Calculations on S$_7$Se$_3$Sn$_5$ (Cm, #8) with PBE+D3(BJ) yield a mean interlayer distance of 5.886 Å.